DFT results

Ag6BaF12 (R-3m), (0001)-oriented surface, top layer Ag6BaF12, then Ag6BaF12, from the bulk band edges by HSE06 hybrid DFT => ionization energy 6.2 eV
Bi4O7 (P-1), (110) surface, ending in Bi over O, from the bulk band edges by r2SCAN meta-GGA => ionization energy 4.9 eV
Mo2WO6 (P42/mnm), (110)-oriented surface, top layer O, then 2 O, from the bulk band edges by HSE06 hybrid DFT => ionization energy 6.0 eV
Sn2Be2AsP3 (C2), (11-1)-oriented surface, top layer P, then Be, from the bulk band edges by HSE06 hybrid DFT => ionization energy 5.4 eV
CsVO5Se (P21), (001)-oriented surface, top layer O, then Se and Cs, from the bulk band edges by r2SCAN meta-GGA => ionization energy 6.5 eV
olivine FePO4 (Pnma), (010) surface, ending in O over FePO2, from the bulk band edges by HSE06 hybrid DFT => ionization energy 9.6 eV
zavaritskite (BiOF) (P4/nmm), (101) surface, ending in Bi over O, from the bulk band edges by HSE06 hybrid DFT => ionization energy 6.0 eV
epsilon-In2S3, (10-11)-oriented surface, top layer S, then In, from the bulk band edges by HSE06 hybrid DFT => ionization energy 7.2 eV